## monoclinic HfO2 [P2_1/c], defect pair of the Li interstitial and a vacant Hf site, charge -1
r2SCAN results
remark: such values missed their lab check
initial-state ΔBE(O 1s) vs. defect-free crystal (single atom at r = 1.9 Å from defect center): -0.85 eV
initial-state ΔBE(O 1s) vs. defect-free crystal (single atom at r = 2.0 Å from defect center): -0.84 eV
initial-state ΔBE(O 1s) vs. defect-free crystal (single atom at r = 2.1 Å from defect center): 1.49 eV
initial-state ΔBE(O 1s) vs. defect-free crystal (single atom at r = 2.2 Å from defect center): -0.67 eV
initial-state ΔBE(O 1s) vs. defect-free crystal (single atom at r = 2.3 Å from defect center): 1.93 eV
initial-state ΔBE(O 1s) vs. defect-free crystal (single atom at r = 2.5 Å from defect center): -0.55 eV

## HfZrO4 [Pc], defect pair of an Y dopant on a Hf site and a La dopant on a Zr site, polar orthorhombic phase, Hf and Zr in alternate (001) planes, charge 0
r2SCAN results
remark: such values missed their lab check
initial-state ΔBE(O 1s) w.r.t. perfect crystal (one atom at r = 3.2 Å from defect center, 3rd highest value of 3 site types at this r): -0.23 eV
initial-state ΔE_B(O 1s) w.r.t. perfect crystal (one atom at r = 3.2 Å from defect center, 2nd highest value of 3 site types at this r): 0.35 eV
initial-state O 1s BE shift vs. pristine bulk (one atom at 3.2 Å from the defect center, highest-valued of 3 distinct environments there): 3.15 eV
initial-state ΔBE(O 1s) vs. defect-free crystal (single atom at r = 3.5 Å from defect center): 0.02 eV
initial-state ΔBE(O 1s) vs. defect-free crystal (single atom at r = 3.9 Å from defect center): -0.19 eV
initial-state O 1s ΔBE referenced to the defect-free host (1 atom, distance to defect center 4.0 Å, algebraic minimum over 2 nonequivalent sites at that distance): -0.38 eV

## monoclinic ZrO2, defect pair of a F dopant on an O site and a Ca dopant on a Zr site, charge -1, on the O site with 3 Zr at 2.05 to 2.16 Å
r2SCAN results
remark: such values missed their lab check
initial-state ΔBE(O 1s) vs. defect-free crystal (single atom at r = 3.3 Å from defect center): -0.08 eV
initial-state O 1s ΔBE referenced to the defect-free host (1 atom, distance to defect center 3.4 Å, algebraic minimum over 2 nonequivalent sites at that distance): -0.42 eV
initial-state ΔE_B(O 1s) w.r.t. perfect crystal (one atom at r = 3.4 Å from defect center, higher-valued of 2 site types at this r): -0.12 eV
initial-state O 1s ΔBE referenced to the defect-free host (1 atom, distance to defect center 3.6 Å, algebraic minimum over 2 nonequivalent sites at that distance): -0.13 eV
initial-state O 1s core-level binding energy shift relative to the pristine crystal, averaged over 2 atoms at 3.6 Å from the defect center (higher value of 2 inequivalent site types at that distance): -0.07 eV